DFT results

| compound | system | theory | remark | ¹⁷O quadrupolar coupling constant C_Q [MHz] | EFG tensor asymmetry |
|---|---|---|---|---|---|
| amorphous InGaZnO4 of low density (5.53 g/cm³) | O atom (bonded to 1 In, 1 Ga and 1 Zn; 1.62 Å from the defect) at interstitial H (charge +1; as a hydroxyl; nearest metals Zn at 2.5 Å, In at 2.6 Å, In at 2.6 Å, In at 2.7 Å and Ga at 2.9 Å) | r2SCAN | such values missed their lab check; a learned potential made the glass | 4.75 | 0.47 |